First-principles data

crystal  symmetry  system  functional  reduction limit against K [V]  capacity for K of the first step of reduction [mAh/g]  oxidation limit against K [V]  capacity for K of the first step of oxidation [mAh/g]
K2Ni2Si2O7  P-31m  metal: K  r2SCAN+U  1.74  147  3.16  48